Compound & System & Functional & Remark & Result \\
\hline
clean (010) face of orthorhombic NiSi (Pnma, shortest axis b) & Cl atom (bonded to Si) of intact adsorbed SiHCl3, at a coverage of 0.89/nm² & PBEsol ΔSCF on r2SCAN+rVV10 geometries & not checked against measurements; the thin slab distorts; the surface is metastable, as it has a lower form; at best metastable, as a reacted form is lower & core-level Cl 2p3/2 binding-energy shift (relative to Cl bonded to Si in gaseous SiHCl3, after adding the adsorbate-free surface's work function) -2.68 eV \\
ZrO2:Sm (Pca2₁, 6.25% cation-site substitution, 1.56% of O sites vacant for charge balance) & zero pressure, single Zr30Sm2O63 SQS realization, uniform (no nucleation or domain walls) switching via Pbcm with through-plane O displacement past the cations & r2SCAN+rVV10 & this method missed its lab check; real films switch at far lower fields & intrinsic coercive field from the path's steepest slope (forward) 14.6 MV/cm; intrinsic coercive field from the path's steepest slope (backward) 14.0 MV/cm \\
InP & Ir(In) center, spin magnetic moments of 2 and 3 μB in charge states 0 and -1, respectively & DD-r2SCAN & the spin is unsure; such values missed their lab check & vertical emission energy if radiative (electron capture at charge 0) 0.26 eV; vertical photoionization energy (electron release from charge -1) 0.59 eV; vertical emission energy if radiative (hole capture at charge -1) 0.89 eV; vertical photoionization energy (hole release from charge 0) 1.22 eV \\
SiHI2* dissociation to SiI2* + H* on the CoSi(100) surface exposing both Co and Si & - & r2SCAN+rVV10//rev-vdW-DF2 & the same calculation in rev-vdW-DF2 missed its lab check; the slab's lower magnetic state isn't used & activation barrier from the adsorbed reactant 0.05 eV \\